Simulation summary

We ran GGA-PBE on SnInPd in #156 and found that its density of states N(E) averaged over approximately E_F ± 0.2 eV is 0.375 states/eV per atom and its average v_F is 8.408 10⁵ m/s. We ran r2SCAN+SOC on the (11-20) surface of ScTaC2 in R-3m (6.3 Å film) (remark: doubtful) and found that its density of states N(E) averaged over approximately E_F ± 0.2 eV is 0.147 states/eV per atom. We ran GGA-PBEsol on a (11-20) film of Ti (about 9 Å thick) (remark: doubtful) and found that its density of states N(E) averaged over approximately E_F ± 0.2 eV is 1.106 states/eV per atom. We ran DFT-LDA on a TaNbC(112̄0) slab in #156 (7.8 Å film) and found that its density of states N(E) averaged over approximately E_F ± 0.2 eV is 0.642 states/eV per atom. We ran PW91 on PtZrGe₂ in #31 and found that its density of states N(E) averaged over approximately E_F ± 0.2 eV is 0.404 states/eV per atom. We ran r²SCAN on an ordered RuP₀.₅Sb₀.₅(100) slab in #31 (7.9 Å film) and found that its density of states N(E) averaged over approximately E_F ± 0.2 eV is 0.708 states/eV per atom. When a CuCo₂(100) slab in #12 (9.0 Å film) is calculated with GGA-PBE, the density of states N(E) averaged over approximately E_F ± 0.2 eV is 0.962 states/eV per atom, the DOS spin polarization near E_F is -67.34 % and the maximum atom-resolved spin moment is 1.746 μB. We ran PBE+D3 on NaIn2 in P6/mmm and found that its density of states N(E) averaged over approximately E_F ± 0.2 eV is 0.468 states/eV per atom and its average v_F is 8.755 10⁵ m/s. When a Ni₂PI(100) slab in #31 (7.0 Å film) is calculated with GGA-PBE, the density of states N(E) averaged over approximately E_F ± 0.2 eV is 0.709 states/eV per atom. We ran GGA-PBE on Nb₂TaHfN₄ in #156 and found that its density of states N(E) averaged over approximately E_F ± 0.2 eV is 0.198 states/eV per atom. We ran r²SCAN on a PdPtSi₂(010) slab in #31 (11.1 Å film) and found that its density of states N(E) averaged over approximately E_F ± 0.2 eV is 0.271 states/eV per atom. When Co₄Rh in #71 is calculated with GGA-PBEsol, the density of states N(E) averaged over approximately E_F ± 0.2 eV is 1.301 states/eV per atom, the DOS spin polarization near E_F is -40.06 % and the maximum atom-resolved spin moment is 1.684 μB. We ran GGA-PBEsol on a PtCoGeSi(100) slab in #31 (7.0 Å film) and found that its density of states N(E) averaged over approximately E_F ± 0.2 eV is 0.654 states/eV per atom. When a NbGe₂(001) slab in #139 (4.2 Å film) is calculated with GGA-PBE, the density of states N(E) averaged over approximately E_F ± 0.2 eV is 0.688 states/eV per atom. We ran GGA-PBE on an orthorhombic Cu₂GeSe₃(100) slab (10.1 Å film) (remark: doubtful) and found that its density of states N(E) averaged over approximately E_F ± 0.2 eV is 0.231 states/eV per atom. When PbAl in #12 is calculated with BLYP, the density of states N(E) averaged over approximately E_F ± 0.2 eV is 0.430 states/eV per atom and the average v_F is 11.14 10⁵ m/s. We ran GGA-PBE on Ni2GeSi in P21/m and found that its density of states N(E) averaged over approximately E_F ± 0.2 eV is 0.288 states/eV per atom. When a CoFe₄(110) slab in #87 (13.5 Å film) is calculated with r²SCAN, the density of states N(E) averaged over approximately E_F ± 0.2 eV is 0.459 states/eV per atom, the DOS spin polarization near E_F is -45.42 % and the maximum atom-resolved spin moment is 3.167 μB. When the (100) surface of CoNiGeSi in P21 (13.7 Å film) is calculated with r2SCAN+rVV10, the density of states N(E) averaged over approximately E_F ± 0.2 eV is 0.520 states/eV per atom. When a two-dimensional structure of MoPI in #186 (1 layer) is calculated with DFT-LDA (remark: doubtful), the density of states N(E) averaged over approximately E_F ± 0.2 eV is 0.524 states/eV per atom. When a film with its surfaces parallel to the (110) planes of HfC (about 14 Å thick) is calculated with revPBE (remark: doubtful), the density of states N(E) averaged over approximately E_F ± 0.2 eV is 0.299 states/eV per atom. We ran GGA-PBEsol on the (110) surface of β1-NiZn in P4/mmm (5.7 Å film) (remark: doubtful) and found that its density of states N(E) averaged over approximately E_F ± 0.2 eV is 0.491 states/eV per atom. We ran GGA-PBEsol on Co in #225 (remark: doubtful) and found that its density of states N(E) averaged over approximately E_F ± 0.2 eV is 2.088 states/eV per atom and its average v_F is 3.232 10⁵ m/s. When the (100) surface of LaIrSi3 in I4mm (4.3 Å film) is calculated with DFT-LDA, the density of states N(E) averaged over approximately E_F ± 0.2 eV is 0.642 states/eV per atom. When a film with its surfaces parallel to the (001) planes of Ag (about 8 Å thick) is calculated with WC, the density of states N(E) averaged over approximately E_F ± 0.2 eV is 0.287 states/eV per atom. When an ordered Zr₀.₅Ti₀.₅Si₂(010) slab in #38 (9.0 Å film) is calculated with GGA-PBEsol, the density of states N(E) averaged over approximately E_F ± 0.2 eV is 0.499 states/eV per atom. We ran GGA-PBE on the (11-20) surface of HgCd in R-3m (10.6 Å film) and found that its density of states N(E) averaged over approximately E_F ± 0.2 eV is 0.371 states/eV per atom. We ran AM05 on a Ni₂LaGe₂(100) slab in #139 (6.2 Å film) and found that its density of states N(E) averaged over approximately E_F ± 0.2 eV is 0.729 states/eV per atom. When the (110) surface of WGeSi in I4mm (6.9 Å film) is calculated with GGA-PBE (remark: doubtful), the density of states N(E) averaged over approximately E_F ± 0.2 eV is 0.617 states/eV per atom. We ran r²SCAN on the (001) surface of HfTa2C3 in I4/mmm (20.2 Å film) and found that its density of states N(E) averaged over approximately E_F ± 0.2 eV is 0.307 states/eV per atom. When the (010) surface of WMoGeSi3 in Amm2 (9.1 Å film) is calculated with vdW-DF-cx, the density of states N(E) averaged over approximately E_F ± 0.2 eV is 0.480 states/eV per atom. When the (10-11) surface of corundum-type Ti2O3 in R-3c (8.3 Å film) is calculated with GGA-PBEsol, the density of states N(E) averaged over approximately E_F ± 0.2 eV is 0.447 states/eV per atom.